Calculated properties

[HSE06] NbO2 (010) (P-1), 8.6 Å thick film (remark: doubtful): calculated VBM–CBM gap = 0.6 eV [experimental value: bulk NbO2 (I41/a): band gap 0.88 eV]